Calculated properties

InGa3As2Sb2 (Pm) (-1% biaxial strain in the (001) plane) was studied in DFT-PBEsol, where its longest Sb bond length in the first coordination shell equals 2.780 angstrom and its strain perpendicular to the (001) plane equals 0.645 %.